DFT results

Crystal, Space group, Case, Theory, Electron work function [eV]
La₃Si₂C₂, "I4/mmm, #139", "(100) facet, 7.6 Å thick", vdW-DF3-opt1, 3.27
SrAuAs, "P6₃/mmc, #194", "(112̄0) facet, 11.1 Å thick", r2SCAN meta-GGA, 3.79
MgInSnBi, -, "slab cut parallel to the (110) plane, around 7 Å in thickness, indices relative to the ordered structure's axes, outermost In exchanged for Pb", DFT (PBEsol), 3.95
VCr₂Pt₈, "Immm, #71", "(001) facet, 17.3 Å thick", DFT (PBEsol), 5.06